Task: estimate the r2SCAN+U+rVV10 result for beta-titanium tribromide (P6_3/mcm) (at T = 300 K).
Answer: frequency below which heat is carried in 100 nm grains (50%) 70 cm-1 and frequency below which heat is carried in 100 nm grains (90%) 229 cm-1